Simulation summary

Q: What does PBE0 give for rhombohedral Sn$_6$Si$_3$Ge (No. 160) (at 4.5 GPa)?
A: The theoretical lowest direct bandgap is 0.940 eV.

Q: What does HSE06 give for rhombohedral AuAlS$_2$ (No. 166)?
A: The theoretical lowest direct bandgap is 3.075 eV and the harmonic mean of the directional hole effective masses is 0.583 m0.

Q: What does HSE03 give for Ge4SSeTe2 (R3m)?
A: The theoretical lowest direct bandgap is 0.852 eV and the harmonic mean of the directional hole effective masses is 0.300 m0.

Task: estimate the HLE17 result for orthorhombic SrGeO$_2$ (No. 59).
Answer: theoretical lowest direct bandgap 2.636 eV

Task: estimate the SCAN0 result for monoclinic ScAlO$_3$ (No. 11) ((100) plane strained biaxially by -3%).
Answer: theoretical lowest direct bandgap 8.067 eV

Q: What does HISS+SOC give for beta-AuSe (No. 12) (+0.5% [001] uniaxial strain) (remark: doubtful)?
A: The theoretical lowest direct bandgap is 1.829 eV.

Q: What does r2SCAN+rVV10 give for monoclinic AlSBr (No. 12) (keeping the AlSCl lattice)?
A: The theoretical lowest direct bandgap is 3.684 eV.

Q: What does HSE06 give for orthorhombic BeCd$_2$O$_3$ (No. 44)?
A: The theoretical lowest direct bandgap is 1.911 eV.